First-principles data

ScVO<sub>8</sub>Se<sub>2</sub> (P2<sub>1</sub>/c), Si-on-vanadium substitution (Si<sub>V</sub>); r2SCAN with HSE06 band edges; zero-phonon line for electron capture in charge state 0: 2.03 eV; reorganization energy for electron capture by the q = 0 defect: 1.46 eV; mean phonon energy ħω for electron capture at q = 0: 53 meV; classical barrier for nonradiative electron capture in the 0 charge state: 0.05 eV
InBiBa<sub>2</sub>S<sub>5</sub> (Cmc2<sub>1</sub>), vacant Bi site (Va<sub>Bi</sub>), in the growth regime where the defect forms most readily; r2SCAN+rVV10 with HSE06 band edges (remark: further charges may be stable); formation energy for E<sub>F</sub> in the middle of the band gap: 1.48 eV
Sr3(AsO4)2 (R-3m), (0001) surface, ending in Sr over 3 O; r²SCAN; surface relaxation Δz of the outer Sr atoms (relative to the slab center, outward positive): -0.18 angstrom
Zr<sub>3</sub>GeO<sub>8</sub>(001) slab (I-42m), terminated by 2 O over 2 Zr, from the bulk band edges; r²SCAN; ionization energy: 8.00 eV
ordered Cd<sub>0.25</sub>Zn<sub>0.75</sub>O(010) slab (Pmn2<sub>1</sub>), terminated by CdZnO over O, from the bulk band edges; HSE06; ionization energy: 6.52 eV
HP3-silicon(IV) sulfide, Cl-on-S substitution (Cl<sub>S</sub>); r2SCAN with HSE06 band edges; trap level E<sub>t</sub> − E<sub>v</sub> (+1/0): 2.65 eV; trap depth E<sub>c</sub> − E<sub>t</sub> (+1/0): 1.56 eV; trap level E<sub>t</sub> − E<sub>v</sub> (0/−1): 3.10 eV; trap depth E<sub>c</sub> − E<sub>t</sub> (0/−1): 1.10 eV
hexagonal boron nitride, H-H pair (H<sub>i</sub>–H<sub>i</sub>); r²SCAN; trap level E<sub>t</sub> − E<sub>v</sub> (0/−2): 4.34 eV
PtOF2 (Pca21), Ni on Pt's site; r2SCAN+rVV10 with HSE06 band edges (remark: further charges may be stable); number of unpaired electrons in the 0 charge state: 0.00; number of unpaired electrons in the -2 charge state: 2